Calculated properties

formula; space group; system; method; substitution energy [eV]
ordered BaAgAs0.5Sb0.5; P-6m2; Si substituting for As (SiAs), 1 in 4; r²SCAN; 1.8
Na2HgSnSe4; I-4; In substituting for Hg (InHg), 1 in 4; MACE-MPA-0 (machine-learned potential); -0.7